DFT results

Within DFT-PBEsol, tetragonal CaCsP in P4/nmm, no. 129 (+1% isotropic strain within the (001) plane) (remark: without LO-TO splitting) is found to have an ω$_{max}$(Γ) of 240 cm^-1. double perovskite ScBa$_2$SbO$_6$ was studied in N12 (remark: without LO-TO splitting), where its ω$_{max}$(Γ) equals 760 cm^-1.